First-principles data

| formula | space group | case | functional | remark | result |
|---|---|---|---|---|---|
| HF-induced Ge–O bond rupture in the germanium model cluster GeH2(GeH3)–OH in aqueous media | - | 3 additional explicit water molecules, 1 M etchant, associative mechanism | LC-ωPBE-D3(BJ)/SMD//B3LYP-D4 | this method missed its lab check | ΔG(separated reactants → product complex) at 25 °C 15.8 kJ mol⁻¹ |
| α-quartz SiO2 | P3221, no. 154 | nitrogen-fluorine pair (N_{O}–F_{i}), spin magnetic moments of 1 and 0 μB in charge states +1 and 0, respectively | DFT-r2SCAN | this method missed its lab check | (+/0) charge transition level above the VBM 0.91 eV; donor ionization energy (+/0) 5.70 eV |
| amorphous multicomponent oxide with In, Ga and Zn cations in a mole ratio of 10:1:1 | - | In atom (bonded to 6 O; 2.14 Å from the defect) at an O vacancy (charge 0; the missing O was bonded to 3 In; nearest metals In at 2.1 Å, In at 2.2 Å, In at 2.8 Å, In at 3.6 Å and In at 3.6 Å) | LAK on r2SCAN geometries | such values missed their lab check, which had only other elements; a learned potential made the glass; it may ionize in a larger cell; includes a lasting rearrangement of the glass | nuclear quadrupole interaction constant C_Q(¹¹⁵In) -255 MHz |
| reaction Ir(CH2CHCHCH2)(Cp)* → Ir(Cp)* + CH2CHCHCH2* on Ir(211) precovered with 7.7 O per nm² | - | simulation cell of 1.82 nm² in the surface plane | harmonic transition-state theory on r2SCAN+rVV10//rev-vdW-DF2 | the same calculation in rev-vdW-DF2 missed its lab check on clean surfaces' barriers; may be too fast, as any rise to the separated fragments isn't counted | log10(k1/s⁻¹), forward step, T = 200 °C 4.9; log10(k1/s⁻¹), forward step, T = 300 °C 6.3; log10(k1/s⁻¹), forward step, T = 400 °C 7.3; log10(sr) at 300 °C, with sr the reactive sticking coefficient without blocking by the layer 0.0 |
| redox couple [Sn(C6H6O7)(OH)2(H2O)2] + 2 e⁻ ⇌ [Sn(C6H4O7)(H2O)]²⁻ + 3 H2O (aq) | - | ligand, in any protonation state: citrate | ωB97M-V/C-PCM//B3LYP-D4 with no outer waters and a literature proton hydration energy | the same calculation in ωB97M-V/SMD missed its lab check | standard reduction potential vs. SHE 0.16 V |
| molybdenum diffusion along the (11-23)[1-100] symmetric tilt grain boundary in hexagonal close-packed ruthenium | - | - | RPBE | the same calculation in r2SCAN missed its lab check | activation energy for migration of the Mo–vacancy pair on Ru sites along [1-100] 1.19 eV; activation energy for migration of the Mo–vacancy pair on Ru sites along [11-2-2] 1.19 eV; Mo interstitial(cy) migration barrier along [1-100] 0.93 eV |
| [Au(C3H4N2)2]⁺(aq) | - | linear, singlet, ligand bound by 2 ring N, protonated at ring N ×2; ligand, in any protonation state: pyrazole | ωB97M-V/SMD//B3LYP-D4 with no outer waters | - | IAO net charge q(Au) 0.51 e; mean intrinsic atomic orbital charge per pyrazole ligand 0.25 e; most positive H atomic charge (IAO) 0.383 e |
| baddeleyite-type HfO2 | - | hafnium–oxygen divacancy (V_{Hf}–V_{O}), O site surrounded by 3 Hf atoms averaging 2.08 Å away, m_tot(q = 0) = 0 μB, m_tot(q = -1) = 1 μB, q = 0 not in its ground-state configuration | HISS | one charge is never the lowest (negative U); this method missed its lab check | acceptor ionization energy (0/-) 2.32 eV; (0/-) charge transition level below the CBM 4.25 eV |
| the first transition state in the aqueous cleavage of the Si-Si bond of SiH(OH)2-SiH3 (a cluster model of silicon) by F⁻ with NH4⁺ | - | 3 further explicit waters, etchant at 1 mol/L, its parts already together, associative path; at this point: Si-F forms | B3LYP-D4/C-PCM | - | Si–Si distance to the leaving group 2.338 Å; magnitude of the imaginary vibrational frequency 55 1/cm; Si-F distance (forming bond) 2.256 Å; angle of the bond being formed to the leaving-group bond 76 deg |
| ferroelectric o-phase (Pca21) Hf0.5Zr0.5O2 (111) layer between two grounded Ru (0001) contacts | - | 6 cation planes thick, ordered alloy, hcp Ru strained to fit the film, abrupt single-domain model, polarization counted from cubic fluorite, with Ge in place of all the outermost cations at its top interface, polarized away from the top interface | r2SCAN+rVV10 | not checked against measurements | out-of-plane E-field in the film (negative if depolarizing) -3.0 MV/cm |
| 4H-SiC | P63mc | Ga on Si's site next to vanadium (V, which isn't a vacancy) on Si's site, 4H polytype, charge -1, spin 1/2, on the hexagonal site of Si and the quasi-cubic site of Si, about Cs symmetry, nucleus: V with 4 C at 1.92 to 1.98 Å, part of the defect and with the most spin | PBEsol on HSE06 geometries | - | atomic spin population (Voronoi partitioning) 0.907 electrons |
| zinc-blende InP | F-43m | C on P's site next to a vacancy of P, charge +2, Cs symmetry, local vibrational mode: the 2nd highest of 3 | RPBE at r2SCAN's lattice | - | harmonic frequency calculated in the 64-atom host supercell with one k-point 545 1/cm |
| CH3CH(CH2)NCHCNC(CH3)CH3(ads) → CH3CH(CH)NCHCNC(CH3)CH3(ads) + H(ads) on CoSi2(110) with mixed Co/Si termination | - | - | harmonic transition-state theory on r2SCAN+rVV10//rev-vdW-DF2 | the same calculation in rev-vdW-DF2 missed its lab check on barriers | log10(k1/s⁻¹), forward step, T = 200 °C 9.4; log10(k1/s⁻¹), forward step, T = 300 °C 10.1; log10(k1/s⁻¹), forward step, T = 400 °C 10.5; 300 °C reverse rate constant per site at unit coverages, log10(k/s⁻¹) 9.1 |
| beta-Ga2O3 | - | tungsten at the gallium position (W_{Ga}), six-fold coordinated Ga site, charge +2, 1 unpaired spin | r2SCAN + T-matrix | not checked against measurements; the defect's scattering is probably a little low; a charged defect's resonance can depend on the cell's size; leaves out scattering by the defect's spin or reorientation | first (lowest) phonon-scattering resonance frequency, from phase shifts, whether sharp or broad 2.4 THz |
| zinc substituting for hafnium near the interface of amorphous HfO2 on amorphous In3GaZn2O8 | - | d = 5.8 Å from interface 2 into a-HfO2, local coordination 6 × O | TASK | one site in one model; a metastable level in HSE06; involves a charge at which the stack's own anions bond to each other; the same calculation in HSE06 missed its lab check | 0/-1 CTL referenced to the VBM of amorphous In3GaZn2O8 0.30 eV |
| an N dangling bond (backed by two Si) near the interface of Si3N4 on the polar faces of Al0.25Ga0.75N | - | 1.8 Å into the amorphous Si3N4 from interface 2, the N face, (000-1), of Al0.25Ga0.75N against Si3N4 | DFT-HSE06 | one site in one model; shallow levels aren't counted | equilibrium trap charge state with the Fermi level at Ev of Al0.25Ga0.75N 0.00 e; thermodynamically stable charge state at EF = E_CBM in Al0.25Ga0.75N -1 e |
| scission of the Si-N bond of SiF3-NHSiH3 (a Si3N4 model cluster) by OH⁻ in aqueous solution | - | associative path, 1 extra explicit water, 1 M etchant | ωB97M-V/SMD//B3LYP-D4 | this method missed its lab check; with so few waters the barrier may be far off; ωB97M-V's Si-N barriers are far below those from measured etch rates | gas-phase electronic contribution to ΔG‡ at 25 °C 91.7 kJ mol⁻¹; implicit-solvent correction to the activation free energy at 25 °C -15.0 kJ mol⁻¹; ZPE contribution to ΔG‡ at 25 °C -7.5 kJ mol⁻¹; thermal enthalpy correction to ΔG‡ (excluding ZPE) at 25 °C -4.7 kJ mol⁻¹; entropy term (-TΔS) of the free energy barrier at 25 °C 10.4 kJ mol⁻¹ |
| CuAl2 | I4/mcm, no. 140 | zirconium atoms randomly occupying aluminum lattice sites, 11.9 defects per 100 lattice sites, i.e. 18% of the Al sublattice, static lattice, directionally averaged | PBEsol + Kubo-Greenwood | many defects may have changed form on relaxing | residual resistivity ρ0 112 micro-ohm cm; ratio of residual resistivity ρ0 to defect content 9.4 μΩ cm per % of sites |
| bare (110)-oriented tantalum surface | - | C atom (in C6H14NSi; bonded to H, N and 2 C; one of 2 alike) of reacted SiH3(NiPr2) (split into C6H14NSi (on Ta) and 3 × H (on Ta)), θ = 0.81 nm⁻² | r2SCAN on r2SCAN+rVV10 geometries | other products may be lower; a charge-transfer final state, so the main line may lie higher | QTAIM charge of C in the presence of the core hole, including the hole's charge -0.72 e; Bader electron gain ΔN of the adsorbate in response to core ionization (overestimates the transferred charge) 0.62 |
| [Ba(C3H3O4)(H2O)8]⁺(aq) | - | capped square antiprismatic, singlet, ligand bound by 1 carboxyl O, protonated at carboxyl O; ligand, in any protonation state: malonate | B3LYP-D4/C-PCM with no outer waters | - | highest harmonic vibrational frequency 3850 1/cm |
| acid hydrolysis of the In–P bond in the InP cluster model In(OH)2(H2O)-PH2 by aqueous H3O⁺ | - | 1 extra explicit H2O, 1 M etchant, hydrolysis | LC-ωPBE-D3(BJ)/SMD//B3LYP-D4 | this method missed its lab check; the change with temperature is unreliable; the metal has fewer neighbors than in many solids, so may react far more easily than its film; the metal may hold too few waters; with so few waters the barrier may be far off; ωB97M-V's barriers on metals are below measured ones | log10 of the pseudo-first-order Eyring rate constant per bond in s⁻¹ at 80 °C and 1 mol/L etchant -1.4; log10 of the pseudo-first-order Eyring rate constant per bond in s⁻¹ at 160 °C and 1 mol/L etchant 0.8 |
| SiH3CH3(a) → SiH2CH3(a) + H(a) on Si-terminated t-WSi2(112) predosed to a coverage of 16.9 F atoms/nm² | - | simulation cell of 1.24 nm² in the surface plane | RPBE//rev-vdW-DF2 | the surface itself rearranges; the layer rearranges into a lower form than its reference; the layer has a lower arrangement that the search missed; counts from the reactant's rearranged layer; the top may be too high, as its layer is in a higher form than the reactant's; may include a further rebuilding of the surface; the reactant is unbound in this method, so this means little | intrinsic activation energy of the surface step, from the adsorbed reactant 2.37 eV |
| an adlayer of CH3C on Rh(100) | - | 1.16 nm² cell | rev-vdW-DF2 | - | work function for an areal density of 10.3 adsorbates per nm² 3.15 eV; mean Bader charge per adsorbate at 10.3 per nm² -0.30 e |
| diamond cubic Si | - | carbon-indium pair (C_{Si}–In_{Si}), charge 0, spin 1/2, about Cs symmetry, nucleus: Si with 3 Si at 2.32 to 2.34 Å and 1 In at 2.61 Å, with the most spin, mean of 2 alike | DD-PBE0 on HSE06 geometries | the cell is far too small for this state | atomic spin population (Voronoi partitioning) 0.068 electrons |